Computed values

| crystal | space group | case | method | formation energy [eV per atom] | measured |
|---|---|---|---|---|---|
| Zr6Rh7Al16 | Fm-3m | - | r2SCAN | -0.90 | - |
| famatinite-type In0.75Ga0.25As | - | - | r²SCAN+rVV10 | -0.37 | - |
| Sr3Ga2O6 | #148 | - | r²SCAN+rVV10 | -2.67 | - |
| Hf2Si | #140 | - | LDA | -0.79 | formation enthalpy = -190 kJ/mol (298 K) |
| Li60Ta11NbO60 | #12 | - | r2SCAN | -2.53 | - |
| VAl2 | #141 | - | r2SCAN | -0.25 | - |
| zinc-blende GeSi | F-43m | - | r2SCAN | 0.01 | - |
| CaRuSi | #129 | - | r2SCAN | -0.72 | - |
| Sc3Pd4 | #148 | - | r2SCAN | -0.92 | - |
| defect chalcopyrite CdIn2Se4 | I-4 | no spin | r²SCAN+rVV10 | -0.71 | - |
| Hf15SiO32 | #1 | - | r2SCAN | -3.71 | - |
| Mn2CoGa | Imm2 | - | r2SCAN | -0.24 | - |
| LaCr4N4 | #87 | - | r²SCAN+rVV10 | -0.91 | - |
| antiperovskite Fe3RhN | - | - | r2SCAN | -0.14 | - |
| Ti4ZnN2 | P63/mmc | - | r2SCAN | -1.26 | - |
| Sc6As5Te | #12 | - | r2SCAN | -1.57 | - |